Formula; Case; Functional; Remark; Result
bare W(110) slab; "reaction HfCl4 → HfCl3* + Cl* at a full inhibitor layer of bis(dimethylamino)dimethylsilane (bound by SiMe2(NMe2)2 → SiC4H12N* + C2H6N*; 1.3 per nm²), A = 1.48 nm², P = 10 Pa"; transition-state theory on rev-vdW-DF2//r2SCAN+rVV10; "not checked against measurements; from a constrained structure, not a true saddle; the inhibitors move aside, over an unknown barrier; the product can fall back, so it assumes a further step that takes 1 s; the top may be a constrained point on the way into the layer; with estimated vibrations"; "log10 of the net turnover frequency in s⁻¹ at 150 °C, neglecting competing reactions -3.9; log10 of the net turnover frequency in s⁻¹ at 250 °C, neglecting competing reactions -5.8; log10 of the net turnover frequency in s⁻¹ at 350 °C, neglecting competing reactions -7.1"
bare Ru(0001); "reaction iPrOH → C3H7O* + H* (by C-H scission; iPrOH = isopropanol), 1.01 nm² cell, gas at 10 Pa"; transition-state theory on rev-vdW-DF2//r2SCAN+rVV10; "this method missed its lab check on sticking probabilities; assumes that the H is carried off"; "log10 of the net turnover frequency in s⁻¹ at 150 °C, neglecting competing reactions 3.8; log10 of the net turnover frequency in s⁻¹ at 250 °C, neglecting competing reactions 3.1; log10 of the net turnover frequency in s⁻¹ at 350 °C, neglecting competing reactions 2.5; log10 of the net turnover frequency in s⁻¹ at 450 °C, neglecting competing reactions 2.2"
a parallel bilayer of H-MoTe2 in AbA BcB stacking; under a vertical pressure of 1 GPa, sites lettered from the bottom, anions in capitals; optB86b-vdW; "not checked against measurements; sensitive to the choice of valence shells"; perpendicular distance between facing atomic planes of neighbouring layers 3.303 Å
amorphous HfO2 surface bearing 6.7 OH groups per nm²; reaction O-H* + Si(nPr)(OMe)3 → O-Si(nPr)(OMe)2* + MeOH (Si(nPr)(OMe)3 = trimethoxy(propyl)silane), A = 1.19 nm², P = 10 Pa; transition-state theory on r2SCAN+rVV10; "this method missed its lab check on sticking probabilities; one patch of a glass that a learned potential made; other bonds change too"; decadic logarithm of the reverse reaction rate constant, k in s⁻¹, at 250 °C 3.9
Mn at the Σ5 (310)[001] symmetric tilt grain boundary in fcc Rh; one solute atom per 0.91 nm²; GGA-PBEsol; the same calculation in r2SCAN missed its lab check; E_seg at the most favorable segregation site, relative to a substitutional site in bulk Rh (negative if bound) 0.07 eV
GaAs (gallium arsenide); nearest-neighbor Va_{Ga}–Va_{As} pair, charge -1, spin 1/2, about Cs symmetry, nucleus: As with 4 Ga at 2.45 to 2.46 Å, 6.22 Å from the atom with the most spin; HSE06; this charge is never the stable one; "⁷⁵As nuclear quadrupole coupling constant -3.16 MHz; η_Q 0.51; spin density integrated over the atom's Voronoi cell 0.015 electrons; s contribution to the site's PAW-sphere spin magnetisation 0.002 electrons; atomic p spin population ρ_p (PAW sphere) 0.007 electrons"
a-HfO2 film on a-InGaZnO4; IF2; HSE06; "one small model of the interface; this method missed its lab check"; "valence band maximum of amorphous InGaZnO4 relative to that of amorphous HfO2 -0.53 eV; conduction band offset (CBO) of amorphous HfO2 relative to amorphous InGaZnO4, positive if the HfO2 CBM is higher 3.46 eV"
a-Si3N4 surface at coverages of 4.3 nm⁻² for NH2 and 4.3 nm⁻² for NH; etch step (*N)3SiF + HCl(g) → (*N)2SiClF + *NH (HCl breaking the Si-N back bond), reacting Si: initial d(Si-F) = 1.61 Å, d(Si-N) = 1.74, 1.74, 1.75 Å, 1.74 Å bond broken, 1.16 nm² supercell; r2SCAN+rVV10; "its edge-sharing tetrahedra may be unusually reactive; one patch of a glass that a learned potential made; one site of one small amorphous model; the surface is metastable, as it has a lower form"; "length of the newly formed Si–Cl bond in the product 2.05 Å; length of the newly formed N–H bond in the product 1.02 Å"
bare Mo(110) versus 4H-SiC(0001), with one H on each top Si atom; initial uptake of MoO2Cl2 with no inhibitor, precursor at 10 Pa; transition-state theory on r2SCAN+rVV10 (no better than guessing on published processes); "this method missed its lab check on sticking probabilities; first steps on ideal surfaces, not a film's selectivity; the limits are for a further step that takes 1 s or no time; this approach missed its lab check on selectivity; uptake on Mo(110) may be too high"; "lower limit of log10 of the uptake rate on Mo(110) over that on H-terminated SiC (400 °C) 11.3; lower limit of log10 of the uptake rate on Mo(110) over that on H-terminated SiC (550 °C) 10.1; upper limit of log10 of the uptake rate on Mo(110) over that on H-terminated SiC (400 °C) 12.4; upper limit of log10 of the uptake rate on Mo(110) over that on H-terminated SiC (550 °C) 13.2"
gaseous Mn(MeCp)(CO)3; name: tricarbonyl(methylcyclopentadienyl)manganese; binary-encounter-Bethe (BEB) theory on Hartree-Fock orbitals with an ωB97M-V threshold; "not checked against measurements; its ionization threshold is unsure; Hartree-Fock's electronic state may differ from DFT's"; "⟨σ_ion v⟩ for Maxwellian electrons at kT_e = 2 eV 9.3e-16 m³/s; ⟨σ_ion v⟩ for Maxwellian electrons at kT_e = 3 eV 5.4e-15 m³/s; ⟨σ_ion v⟩ for Maxwellian electrons at kT_e = 5 eV 2.9e-14 m³/s; ⟨σ_ion v⟩ for Maxwellian electrons at kT_e = 10 eV 1.5e-13 m³/s"
NO adsorbed on a free monolayer of MoS2, with one top S in 16 missing; coverage 0.72 per nm², intact; HSE06-D3//r2SCAN+rVV10; not checked against measurements; E_ad (negative values indicate attraction to the surface) -2.51 eV
clean (100) surface of TiN; "surface Ti atom (bonded to 5 N, and to N of the adsorbate; 0.1 Å above the adsorbate-free surface's top heavy atom) beside the adsorbed product of the step HfCp(NMe2)3 → Hf(C5H5)(NMe2)2* + NMe2*, areal coverage of 0.86 per square nanometer"; PBEsol ΔSCF on r2SCAN+rVV10 geometries; "its lab check passed, but had no case like this; the program warned about the relaxation's electronic state; its calibration, in a metal, may not carry over; the product may have lower forms"; binding energy E_b of the titanium 2p3/2 level with respect to the Fermi energy after calibration to one experimental line 455.14 eV
Si (silicon); W_{i}, M_tot = 1 μ_B at q = +1, M_tot = 0 μ_B at q = 0; r²SCAN; such values missed their lab check; "energy released on relaxing charge state +1 from the equilibrium geometry of charge state 0 to its own 0.07 eV; Huang–Rhys factor S for relaxation in charge state +1 from the geometry of charge state 0 2.8; 1D effective phonon energy ħΩ, charge +1, +1/0 CCD 24 meV; energy released on relaxing charge state 0 from the equilibrium geometry of charge state +1 to its own 0.07 eV; Huang–Rhys factor S for relaxation in charge state 0 from the geometry of charge state +1 2.8; 1D effective phonon energy ħΩ, charge 0, +1/0 CCD 26 meV"
decomposition of adsorbed CCC to adsorbed C2 and adsorbed atomic carbon on the Ir(211) surface; -; RPBE//rev-vdW-DF2; not checked against measurements; ΔE of reaction with adsorbates at infinite separation -0.74 eV
Si–N bond cleavage by F⁻ in the silicon nitride cluster model Si(NH2)F2-N(SiH3)2 in aqueous solution; extra explicit waters: 3, etchant: 1 M, mechanism: associative; ωB97M-V/SMD//B3LYP-D4; this method missed its lab check; "free-energy change at 25 °C on going from the separated reactants to the fourth transition state (in which Si–N breaks and H is transferred) 30.8 kJ/mol; free energy of the product complex with respect to the isolated reactants at 25 °C -32.3 kJ/mol"
amorphous In-Ga oxide (In:Ga = 2:1); "In atom (bonded to 5 O; 2.77 Å from the defect) at an O vacancy holding two H (charge 0; as two H on metals; the missing O was bonded to 4 In; nearest metals In at 2.1 Å, In at 2.2 Å, In at 2.6 Å, In at 2.6 Å and In at 3.5 Å)"; r²SCAN; "not checked against measurements; a learned potential made the glass; with the core hole its sign may differ"; "initial-state contribution to the In 1s binding energy shift from the average over In atoms in the defect-free film -0.07 eV; initial-state ΔBE(In 1s) vs. the same atom without the defect 0.08 eV"